When R3m InGaZnO₄ with Si substituted for 4% of the In atoms (4.9×10²⁰ cm⁻³) (Ga and Zn ordered into separate layers, periodic impurities in the neutral charge state, lattice vectors from r2SCAN before doping, SOC off) is calculated with TASK on r2SCAN geometries (remark: not checked against measurements), the shift of the valence band edge on doping (aligned at the host's cores) is -0.005 eV, the spectral weight kept by the valence band edge is 99 %, the share of the valence band edge on Si is 0.0 %, the shift of the conduction band edge on doping (aligned at the host's cores) is -0.068 eV, the spectral weight kept by the conduction band edge is 99 % and the share of the conduction band edge on Si is 0.5 %.
We ran DFT (r2SCAN) on SnO₂ (P42/mnm) doped on the Sn site at an atomic ratio Ta/(Ta + Sn) = 3.12% (8.6×10²⁰ cm⁻³) (without spin-orbit coupling, periodic arrangement of neutral dopant atoms, undoped bulk r2SCAN cell dimensions) (remark: not checked against measurements) and found that its shift of the valence band edge on doping (aligned at the host's cores) is -0.034 eV, its spectral weight kept by the valence band edge is 98 %, its share of the valence band edge on Ta is 0.0 %, its shift of the conduction band edge on doping (aligned at the host's cores) is 0.052 eV, its spectral weight kept by the conduction band edge is 98 % and its share of the conduction band edge on Ta is 0.9 %.
When InAs (F-43m) with Ge replacing 3.7% of the As atoms (6.6×10²⁰ cm⁻³) (periodic impurity array (q = 0), undoped r2SCAN+rVV10 latt. params., w/o SOC) is calculated with LAK on r2SCAN geometries (remark: not checked against measurements), the shift of the valence band edge on doping (aligned at the host's cores) is 0.160 eV, the spectral weight kept by the valence band edge is 86 %, the share of the valence band edge on Ge is 10 %, the shift of the conduction band edge on doping (aligned at the host's cores) is 0.080 eV, the spectral weight kept by the conduction band edge is 98 % and the share of the conduction band edge on Ge is 1.4 %.
We ran TASK on r2SCAN geometries on SiGe (F-43m) with Al replacing 3.7% of the Si atoms (8.7×10²⁰ cm⁻³) (atomically ordered alloy, neutral dopants on a regular lattice, r2SCAN cell of the dopant-free crystal, SOC off) (remark: not checked against measurements) and found that its shift of the valence band edge on doping (aligned at the host's cores) is 0.135 eV, its spectral weight kept by the valence band edge is 94 %, its share of the valence band edge on Al is 2.5 %, its shift of the conduction band edge on doping (aligned at the host's cores) is 0.067 eV, its spectral weight kept by the conduction band edge is 98 % and its share of the conduction band edge on Al is 0.9 %.
We ran TASK on r2SCAN+rVV10 geometries on hexagonal 2H-MoSe₂ (P63/mmc) with Mo sites 4.17% occupied by Ta (6.7×10²⁰ dopants/cm³) (periodically doped bulk layered solid, neutral dopants, cell held at the pristine r2SCAN+rVV10 size and shape, no spin-orbit interaction) (remark: not checked against measurements) and found that its shift of the valence band edge on doping (aligned at the host's cores) is 0.071 eV, its spectral weight kept by the valence band edge is 95 %, its share of the valence band edge on Ta is 2.8 %, its shift of the conduction band edge on doping (aligned at the host's cores) is 0.031 eV, its spectral weight kept by the conduction band edge is 96 % and its share of the conduction band edge on Ta is 0.3 %.
We ran DFT (r2SCAN) on SiGe (F-43m) with Ga replacing 3.7% of the Ge atoms (8.7×10²⁰ cm⁻³) (atomically ordered alloy, neutral dopants on a regular lattice, r2SCAN cell of the dopant-free crystal, SOC off) (remark: not checked against measurements) and found that its shift of the valence band edge on doping (aligned at the host's cores) is 0.130 eV, its spectral weight kept by the valence band edge is 95 %, its share of the valence band edge on Ga is 5.0 %, its shift of the conduction band edge on doping (aligned at the host's cores) is 0.065 eV, its spectral weight kept by the conduction band edge is 99 % and its share of the conduction band edge on Ga is 1.3 %.
We ran LAK on r2SCAN geometries on P63mc 4H-SiC with 2.08% P occupancy of the Si sublattice (1.0×10²¹ cm⁻³) (neutral dopant in a periodic supercell, quasi-cubic site with 4 C neighbors, undoped r2SCAN lattice parameters, 3m site symmetry, without SOC) (remark: not checked against measurements; another form is close in energy, and other methods may prefer it) and found that its shift of the valence band edge on doping (aligned at the host's cores) is -0.035 eV, its spectral weight kept by the valence band edge is 99 %, its share of the valence band edge on P is 0.5 %, its shift of the conduction band edge on doping (aligned at the host's cores) is -0.062 eV, its spectral weight kept by the conduction band edge is 99 % and its share of the conduction band edge on P is 3.8 %.
When ZnO (space group P6_3mc) doped with 5.9×10²⁰ cm⁻³ of Zr replacing 1.39% of the Zn atoms (without spin-orbit coupling, periodic arrangement of neutral dopant atoms, undoped bulk r2SCAN cell dimensions) is calculated with DFT (r2SCAN) (remark: not checked against measurements), the shift of the valence band edge on doping (aligned at the host's cores) is -0.010 eV, the spectral weight kept by the valence band edge is 92 %, the share of the valence band edge on Zr is 0.0 %, the shift of the conduction band edge on doping (aligned at the host's cores) is -0.026 eV, the spectral weight kept by the conduction band edge is 98 % and the share of the conduction band edge on Zr is 0.6 %.
We ran DFT (r2SCAN) on Fd-3m Si_(1−x)As_x with x = 0.781% (3.9×10²⁰ substitutional As atoms per cm³) (without spin-orbit coupling, periodic arrangement of neutral dopant atoms, undoped bulk r2SCAN cell dimensions) (remark: not checked against measurements) and found that its shift of the valence band edge on doping (aligned at the host's cores) is -0.025 eV, its spectral weight kept by the valence band edge is 99 %, its share of the valence band edge on As is 0.6 %, its shift of the conduction band edge on doping (aligned at the host's cores) is -0.039 eV, its spectral weight kept by the conduction band edge is 96 % and its share of the conduction band edge on As is 2.7 %.
When ZnO (P63mc) with Ta on 2.08% of the Zn sites (8.8×10²⁰ cm⁻³) (periodic array of neutral dopants, at the undoped r2SCAN lattice, site symmetry 3m, no spin-orbit coupling) is calculated with TASK on r2SCAN geometries (remark: not checked against measurements), the shift of the valence band edge on doping (aligned at the host's cores) is -0.034 eV, the spectral weight kept by the valence band edge is 82 %, the share of the valence band edge on Ta is 0.1 %, the shift of the conduction band edge on doping (aligned at the host's cores) is 0.537 eV, the spectral weight kept by the conduction band edge is 61 % and the share of the conduction band edge on Ta is 1.7 %.
We ran TASK on r2SCAN geometries on P63mc 4H-SiC with 2.78% As occupancy of the C sublattice (1.3×10²¹ cm⁻³) (periodic supercell, dopant charge state q = 0, h site next to 4 Si, undoped r2SCAN cell parameters, site point group 3m, SOC not included) (remark: not checked against measurements; another form is close in energy, and other methods may prefer it) and found that its shift of the valence band edge on doping (aligned at the host's cores) is 0.100 eV, its spectral weight kept by the valence band edge is 85 %, its share of the valence band edge on As is 10 %, its shift of the conduction band edge on doping (aligned at the host's cores) is -0.170 eV, its spectral weight kept by the conduction band edge is 96 % and its share of the conduction band edge on As is 2.6 %.
We ran TASK on r2SCAN geometries on GaN (space group P6_3mc) doped with 9.2×10²⁰ cm⁻³ of Mg replacing 2.08% of the Ga atoms (without spin-orbit coupling, periodic arrangement of neutral dopant atoms, undoped bulk r2SCAN cell dimensions) (remark: not checked against measurements) and found that its shift of the valence band edge on doping (aligned at the host's cores) is 0.047 eV, its spectral weight kept by the valence band edge is 96 %, its share of the valence band edge on Mg is 0.3 %, its shift of the conduction band edge on doping (aligned at the host's cores) is 0.084 eV, its spectral weight kept by the conduction band edge is 99 % and its share of the conduction band edge on Mg is 0.1 %.
We ran TASK on r2SCAN geometries on Y-doped ZnO (P63mc, 2.78% of Zn sites substituted, 1.2×10²¹ cm⁻³) (without spin-orbit coupling, periodic arrangement of neutral dopant atoms, undoped bulk r2SCAN cell dimensions) (remark: not checked against measurements) and found that its shift of the valence band edge on doping (aligned at the host's cores) is -0.013 eV, its spectral weight kept by the valence band edge is 90 %, its share of the valence band edge on Y is 0.1 %, its shift of the conduction band edge on doping (aligned at the host's cores) is -0.017 eV, its spectral weight kept by the conduction band edge is 96 % and its share of the conduction band edge on Y is 1.5 %.
When SnO2 (P42/mnm) with Hf on 4.17% of the Sn sites (1.1×10²¹ cm⁻³) (periodic array of neutral dopants, at the undoped r2SCAN lattice, no spin-orbit coupling) is calculated with LAK on r2SCAN geometries (remark: not checked against measurements), the shift of the valence band edge on doping (aligned at the host's cores) is 0.001 eV, the spectral weight kept by the valence band edge is 100 %, the share of the valence band edge on Hf is 0.0 %, the shift of the conduction band edge on doping (aligned at the host's cores) is 0.150 eV, the spectral weight kept by the conduction band edge is 96 % and the share of the conduction band edge on Hf is 0.8 %.
We ran HSE06 on r2SCAN+rVV10 geometries on 2H-MoS₂ (P63/mmc) containing 2.3×10²¹ cm⁻³ substitutional Nb_Mo defects (12.5% of Mo sites) (periodically doped bulk layered solid, neutral dopants, cell held at the pristine r2SCAN+rVV10 size and shape, no spin-orbit interaction) (remark: not checked against measurements) and found that its shift of the valence band edge on doping (aligned at the host's cores) is 0.324 eV, its spectral weight kept by the valence band edge is 92 %, its share of the valence band edge on Nb is 9.6 %, its shift of the conduction band edge on doping (aligned at the host's cores) is 0.109 eV, its spectral weight kept by the conduction band edge is 93 % and its share of the conduction band edge on Nb is 1.7 %.
We ran HSE06 on r2SCAN geometries on InAs (F-43m) with Se on 6.25% of the As sites (1.1×10²¹ cm⁻³) (periodic array of neutral dopants, at the undoped r2SCAN+rVV10 lattice, no spin-orbit coupling) (remark: not checked against measurements) and found that its shift of the valence band edge on doping (aligned at the host's cores) is -0.122 eV, its spectral weight kept by the valence band edge is 97 %, its share of the valence band edge on Se is 2.9 %, its shift of the conduction band edge on doping (aligned at the host's cores) is -0.171 eV, its spectral weight kept by the conduction band edge is 99 % and its share of the conduction band edge on Se is 2.4 %.
When 3C-SiC (F-43m) with Ge on 6.25% of the C sites (3.0×10²¹ cm⁻³) (periodic array of neutral dopants, at the undoped r2SCAN lattice, no spin-orbit coupling) is calculated with DFT (r2SCAN) (remark: not checked against measurements), the shift of the valence band edge on doping (aligned at the host's cores) is 0.661 eV, the spectral weight kept by the valence band edge is 56 % and the share of the valence band edge on Ge is 24 %.
When InAs (F-43m) with Sn on 3.12% of the In sites (5.6×10²⁰ cm⁻³) (periodic array of neutral dopants, at the undoped r2SCAN+rVV10 lattice, no spin-orbit coupling) is calculated with HSE06 on r2SCAN geometries (remark: not checked against measurements), the shift of the valence band edge on doping (aligned at the host's cores) is -0.042 eV, the spectral weight kept by the valence band edge is 100 %, the share of the valence band edge on Sn is 0.5 %, the shift of the conduction band edge on doping (aligned at the host's cores) is -0.119 eV, the spectral weight kept by the conduction band edge is 97 % and the share of the conduction band edge on Sn is 2.8 %.
When SiGe (F-43m) with a substitutional lead concentration of 1.5×10²¹ cm⁻³ (6.25% of the silicon sublattice) (atomically ordered alloy, neutral dopants on a regular lattice, r2SCAN cell of the dopant-free crystal, SOC off) is calculated with LAK on r2SCAN geometries (remark: not checked against measurements), the shift of the valence band edge on doping (aligned at the host's cores) is 0.133 eV, the spectral weight kept by the valence band edge is 91 %, the share of the valence band edge on Pb is 7.5 %, the shift of the conduction band edge on doping (aligned at the host's cores) is -0.001 eV, the spectral weight kept by the conduction band edge is 96 % and the share of the conduction band edge on Pb is 4.5 %.
We ran TASK on r2SCAN+rVV10 geometries on hexagonal 2H-MoS₂ (P63/mmc) with S sites 2.08% occupied by As (7.7×10²⁰ dopants/cm³) (periodically doped bulk layered solid, neutral dopants, cell held at the pristine r2SCAN+rVV10 size and shape, no spin-orbit interaction) (remark: not checked against measurements) and found that its shift of the valence band edge on doping (aligned at the host's cores) is 0.085 eV, its spectral weight kept by the valence band edge is 96 %, its share of the valence band edge on As is 2.1 %, its shift of the conduction band edge on doping (aligned at the host's cores) is 0.012 eV, its spectral weight kept by the conduction band edge is 96 % and its share of the conduction band edge on As is 0.1 %.
When SnO₂ (P42/mnm) doped on the O site at an atomic ratio Cl/(Cl + O) = 1.56% (8.6×10²⁰ cm⁻³) (ordered uncharged dopants of point symmetry mm2, r2SCAN-optimized lattice of the undoped material, spin-orbit effects ignored) is calculated with DFT (r2SCAN) (remark: not checked against measurements; another form is close in energy, and other methods may prefer it), the shift of the valence band edge on doping (aligned at the host's cores) is -0.020 eV, the spectral weight kept by the valence band edge is 96 %, the share of the valence band edge on Cl is 0.6 %, the shift of the conduction band edge on doping (aligned at the host's cores) is -0.020 eV, the spectral weight kept by the conduction band edge is 99 % and the share of the conduction band edge on Cl is 0.8 %.
We ran DFT (r2SCAN) on SiGe (F-43m) with Sb replacing 3.12% of the Ge atoms (7.3×10²⁰ cm⁻³) (atomically ordered alloy, neutral dopants on a regular lattice, r2SCAN cell of the dopant-free crystal, SOC off) (remark: not checked against measurements) and found that its shift of the valence band edge on doping (aligned at the host's cores) is -0.044 eV, its spectral weight kept by the valence band edge is 100 %, its share of the valence band edge on Sb is 2.4 %, its shift of the conduction band edge on doping (aligned at the host's cores) is -0.057 eV, its spectral weight kept by the conduction band edge is 99 % and its share of the conduction band edge on Sb is 4.5 %.
When Fd-3m Ge_(1−x)N_x with x = 1.85% (8.1×10²⁰ substitutional N atoms per cm³) (periodically doped with neutral impurities, r2SCAN cell parameters from before doping, excluding SOC, CB edge read at the L point) is calculated with HSE06 on r2SCAN geometries (remark: not checked against measurements; its carriers are neither clearly free nor bound), the shift of the valence band edge on doping (aligned at the host's cores) is -0.065 eV, the spectral weight kept by the valence band edge is 93 % and the share of the valence band edge on N is 1.5 %.
When R3m InGaZnO₄ with Hf substituted for 4% of the Ga atoms (4.9×10²⁰ cm⁻³) (Ga and Zn ordered into separate layers, periodic impurities in the neutral charge state, lattice vectors from r2SCAN before doping, SOC off) is calculated with TASK on r2SCAN geometries (remark: not checked against measurements), the shift of the valence band edge on doping (aligned at the host's cores) is -0.020 eV, the spectral weight kept by the valence band edge is 97 %, the share of the valence band edge on Hf is 0.0 %, the shift of the conduction band edge on doping (aligned at the host's cores) is -0.005 eV, the spectral weight kept by the conduction band edge is 99 % and the share of the conduction band edge on Hf is 0.4 %.